Calculated properties

ZrO2 glass, reaction Zr-O + NH3 → Zr-NH2 + H-O of one molecule with one Zr-O bond, attack on Zr bonded to 7 O, cleaving one typical 2.05 Å bond to O that links 3 Zr, at 98° and 140° to that bond; rev-vdW-DF2 on r²SCAN+rVV10 geometries (remark: barely checked against measurements; a learned potential made the glass; other bonds change too; probably about 0.2 eV too low, to judge by coupled cluster on molecules; the search is unsure in glasses with a metal; includes the molecule's move from another atom, where it may react more easily; the attacked bond doesn't fully break); energy barrier relative to the most stable pre-reaction complex at the bond 1.05 eV
α-cristobalite SiO2(101) with 4.9 ≡Si-OH per nm² (one OH per surface Si bearing it), etch step (*O)2(*S)SiF + HF(g) + H2O(g) → (*O)(*S)SiF2 + *OH + H2O(g) (HF breaking the Si-O back bond, with H2O as the proton's relay; S in place of one of the site's O neighbours), 1.63 nm² surface cell; rev-vdW-DF2//r²SCAN+rVV10 (remark: r2SCAN+rVV10 missed its lab check on barriers); barrier height measured from the adsorbed state 1.20 eV; energy of the transition state relative to the isolated reactants 0.00 eV; reverse barrier height referenced to the adsorbed products 0.22 eV
AlN(0001) with 75% of the surface Al atoms bearing NH2 and 25% bearing NH3, reaction Ru(C6H6)(chd) → Ru(C6H6)* + chd (Ru(C6H6)(chd) = (benzene)(1,3-cyclohexadiene)ruthenium), 1.00 nm² supercell; rev-vdW-DF2//r²SCAN+rVV10 (remark: r2SCAN+rVV10 missed its lab check on barriers; a lower path may exist; a spin crossing wasn't calculated; the path was followed in a higher electronic state; the polar slab has an unscreened field); barrier height measured from the adsorbed state 2.82 eV; apparent barrier (transition state vs. separated reactants) 2.28 eV
Si30C10O55H30 supercell representing OSG (SiCOH) with 1 terminal methyl per 3 Si, reaction Si-O + H2O → Si-OH + H-O of one molecule with one Si-O bond, for the bond with the lowest-energy transition state found; PBE0-D3(BJ) on r²SCAN+rVV10 geometries (remark: barely checked against measurements; the glass is a bond-switching model; probably about 0.2 eV too low, to judge by coupled cluster on molecules); energy barrier relative to the most stable pre-reaction complex at the bond 0.97 eV
Si(100)-(2×1):H (one H per dimer atom), reaction Si-H* + SiMe3(NHSiMe3) → Si-SiMe3* + SiMe3(NH2) (ligand exchange on a hydrogen-ended surface), 1.18 nm² supercell; RPBE//r²SCAN+rVV10 (remark: not checked against measurements); intrinsic activation energy (adsorbed state to transition state) 2.05 eV; ΔE‡ relative to separated reactants 2.36 eV; reverse activation barrier E_a,r with respect to the adsorbed products 1.46 eV; overall barrier for reaction and desorption, taken as the largest uphill energy difference from any earlier to any later state 2.36 eV
H-terminated Si(110) except at the reaction site, reaction Si2H6(g) → Si2H5* + H* (dissociative adsorption; Si2H5 goes to the Ge atom and H to the Si atom) at two bonded surface atoms (bare Si and bare Ge), 1.25 nm² surface cell; r²SCAN+rVV10 (remark: this method missed its lab check on barriers); ΔE‡ (from the adsorbed state) 0.35 eV; apparent activation energy (TS relative to the separated reactants) -0.12 eV; reverse activation energy 2.02 eV; maximum uphill energy along the reaction pathway, from any state to any later one 0.35 eV
4H-SiC(0001), with one OH on each top Si atom, etch step (*C)3Si(OH) + HBr(g) → (*C)3SiBr + H2O(g) (HBr replacing OH), 0.98 nm² cell; r²SCAN+rVV10 (remark: this method missed its lab check on barriers; a higher saddle may lie on the way; on the hexagonally stacked one of this polytype's two terraces; the saddle covers only a later part of the step; the saddle may be that of another motion); barrier height ΔE‡ above the adsorbed pre-reaction complex 2.54 eV; E(TS) − E(separated reactants) 2.23 eV; overall reaction barrier, taken as the greatest climb from any state to a later one on the energy profile including desorption 2.54 eV
non-crystalline HfO2 with 6.7 surface OH groups per square nanometer, reaction C5H13O2Si* + H* → C3H8 + C2H6O2Si* at a full inhibitor layer of trimethoxy(propyl)silane (bound by Si(nPr)(OMe)3 + H* → SiC5H13O2* + CH4O; 2.5 per nm²), 1.19 nm² supercell; HSE06-D3(BJ)//r²SCAN+rVV10 (remark: r2SCAN+rVV10 missed its lab check on layers' densities and losses; one patch of a glass that a learned potential made); activation energy 2.34 eV; reaction energy to the adsorbed products -0.18 eV; reaction energy to the separated products 0.23 eV; ΔE_des (gaseous product) 0.41 eV
β-Si3N4(0001) with 6.0 OH and 6.0 NH per nm², carrying the product of O-H* + MoO2(acac)2 → O-MoO2(acac)* + Hacac, reaction MoO2(acac)* + H2 → MoHO(OH)(acac)*, 1.50 nm² supercell; ωB97M-V//r²SCAN+rVV10 (remark: not checked against measurements; the slab has a lower form); barrier height measured from the adsorbed state 1.63 eV; apparent barrier (transition state vs. separated reactants) 1.59 eV; adsorbed-product state energy with respect to the isolated reactants 0.24 eV
clean W(110) surface, reaction PhSH → S* + C6H5* + H* (in which further bonds part too; PhSH = benzenethiol), 1.13 nm² supercell; RPBE//r²SCAN+rVV10 (remark: r2SCAN+rVV10 missed its lab check on barriers; a lower path may exist); barrier height measured from the adsorbed state 0.37 eV; apparent barrier (transition state vs. separated reactants) -0.98 eV
β-ZrF4(-111), ligand transfer F* + Hacac → acac* + HF, which hands acac to a top Zr atom (originally bonded to 6 F), 1.80 nm² cell; HSE06-D3(BJ)//r²SCAN+rVV10 (remark: r2SCAN+rVV10 missed its lab check on barriers; a higher saddle may lie on the way; the barrier may be largely the molecule's release from another site); barrier height measured from the adsorbed state 1.06 eV; energy of the transition state relative to the isolated reactants -0.40 eV; reverse barrier height referenced to the adsorbed products 0.09 eV; effective barrier including desorption, defined as the largest rise from any state to a later state 1.06 eV
TiN(111) capped with a complete F layer in place of the next N layer, reaction F* + SiMe3(NMe2) → NMe2* + SiMe3F (SiMe3(NMe2) = (dimethylamino)trimethylsilane), 0.93 nm² supercell; r²SCAN+rVV10 (remark: this method missed its lab check on barriers; a higher saddle may lie on the way; a structure isn't fully relaxed); barrier height measured from the adsorbed state 2.80 eV; apparent barrier (transition state vs. separated reactants) 2.29 eV
hydrogen-free a-SiOC containing 9 at.% carbon (Si42C10O64 cell), reaction Si-C + NH3 → Si-NH2 + H-C of one molecule with one Si-C bond, at a representative 1.89 Å Si–C bond, with the attacked Si coordinated by 3 O and 1 C, and the leaving C by 4 Si at 107°, 114° and 117° to that bond; rev-vdW-DF2 on r²SCAN+rVV10 geometries (remark: barely checked against measurements; the glass is a bond-switching model; other bonds change too; probably about 0.2 eV too low, to judge by coupled cluster on molecules; includes the molecule's move from another atom, where it may react more easily); energy barrier relative to the most stable pre-reaction complex at the bond 2.80 eV
clean Ge(001)-2x1 with its in-plane lattice constant changed by +1.5%, reaction AsH3(g) → AsH2* + H* (dissociative adsorption) at the two atoms of one dimer (bare Ge and bare Ge), 2.64 nm² surface cell; RPBE//r²SCAN+rVV10 (remark: r2SCAN+rVV10 missed its lab check on barriers); ΔE‡ (from the adsorbed state) 0.69 eV; apparent activation energy (TS relative to the separated reactants) 0.49 eV; reverse activation energy 1.52 eV
non-crystalline Ta2O5 with 4.7 surface OH per nm², reaction O-H* + TiCl4 → O-TiCl3* + HCl (first ligand exchange), 1.27 nm² surface cell; HSE06-D3(BJ)//r²SCAN+rVV10 (remark: r2SCAN+rVV10 missed its lab check on barriers; a lower path may exist; one patch of a glass that a learned potential made); ΔE‡ (from the adsorbed state) 0.64 eV; apparent activation energy (TS relative to the separated reactants) -0.75 eV; E_b,rev referenced to the adsorbed products 0.61 eV; energetic span of the reaction path, desorption included (largest rise from any state to a later one) 0.64 eV
hydroxyl-terminated α-Al2O3(0001), 15.3 bridging OH per nm², reaction O-H* + AlEt3 → O-AlEt2* + C2H6 (first ligand exchange), 1.37 nm² surface cell; r²SCAN+rVV10 (remark: this method missed its lab check on barriers; a higher saddle may lie on the way); ΔE‡ (from the adsorbed state) 0.66 eV; apparent activation energy (TS relative to the separated reactants) -1.14 eV; E_b,rev referenced to the adsorbed products 1.53 eV
GaAs(110), with one OH on each top Ga and one H on each top As, etch step *Ga + *OH + HI(g) → *Ga-I + H2O(g) (HI turning OH into H2O), 1.35 nm² surface cell; ωB97M-V//r²SCAN+rVV10 (remark: not checked against measurements; a higher saddle may lie on the way; the saddle covers only a later part of the step; the surface is metastable, as it has a lower form); barrier height measured from the initial state of the reaction path 0.03 eV; energy of the transition state relative to the isolated reactants -0.91 eV; effective barrier including desorption, defined as the largest rise from any state to a later state 0.52 eV
LiF (100), ligand transfer F* + Al(CH3)3 → CH3* + AlF(CH3)2, which hands CH3 to a top Li atom (originally bonded to 5 F), 1.18 nm² surface cell; ωB97M-V//r²SCAN+rVV10 (remark: r2SCAN+rVV10 missed its lab check on barriers; a lower path may exist; no saddle was found; the ligand ends on another atom); barrier height measured from the adsorbed state 2.60 eV
clean Ru(0001) surface, reaction H2 → H* + H*, 1.01 nm² supercell; optB88-vdW//r²SCAN+rVV10 (remark: r2SCAN+rVV10 missed its lab check on barriers; the adsorbed molecule has a nearly broken bond); barrier height measured from the adsorbed state 0.04 eV
otherwise H-covered InN(0001)-2×2 with N adatoms, reaction NH2* + H* → NH3(g) (recombinative desorption) at an adatom and the nearest rest atom (N-H and In-NH2), 1.30 nm² cell; r²SCAN+rVV10 (remark: this method missed its lab check on barriers); activation barrier 1.92 eV; E_b,rev referenced to the adsorbed products 0.29 eV
BPSG oxide with atomic ratios B/Si = 3/14 and P/Si = 2/14 (simulation cell Si28B6P4O75), reaction P=O + H2O → P(OH)-OH of one molecule with one P=O bond, at an individual P=O group chosen for a low-lying transition state, bond distance 1.45 Å, target P bearing 4 O, the group's O linked to 1 P; r²SCAN on r²SCAN+rVV10 geometries (remark: barely checked against measurements; the glass is a bond-switching model; other bonds change too; probably about 0.2 eV too low, to judge by coupled cluster on molecules; the highest of 2 saddles; includes the molecule's move from another atom, where it may react more easily; a higher saddle may lie on the way); energy barrier relative to the most stable pre-reaction complex at the bond 0.67 eV
CuCl (110), ligand transfer Cl* + H(Me2amd) → Me2amd* + HCl (Me2amd = N,N'-dimethylacetamidinate), which hands Me2amd to a top Cu atom (originally bonded to 3 Cl), 1.60 nm² surface cell; ωB97M-V//r²SCAN+rVV10 (remark: r2SCAN+rVV10 missed its lab check on barriers; a higher saddle may lie on the way; the whole slab distorted, so it may not be the real surface); barrier height measured from the adsorbed state 1.78 eV; energy of the transition state relative to the isolated reactants 0.51 eV; E_a,reverse relative to an intermediate 0.41 eV
bare InAs(110) surface, etch step HBr(g) → Br (on 1 In) + H (on 1 As) (HBr splitting its H-Br bond, starting over In and As), 1.57 nm² surface cell; RPBE//r²SCAN+rVV10 (remark: not checked against measurements); barrier height measured from the adsorbed state 0.22 eV; energy of the transition state relative to the isolated reactants 0.27 eV; reverse activation energy 1.12 eV; effective activation energy E_a,eff (largest uphill climb from any state to a later one) 0.27 eV
clean Cu(111) surface, reaction PhCOOH → C7H5O2* + H* (by C-H scission; PhCOOH = benzoic acid), 0.88 nm² supercell; optB88-vdW//r²SCAN+rVV10 (remark: r2SCAN+rVV10 missed its lab check on barriers); barrier height measured from the adsorbed state 1.80 eV; apparent barrier (transition state vs. separated reactants) 0.98 eV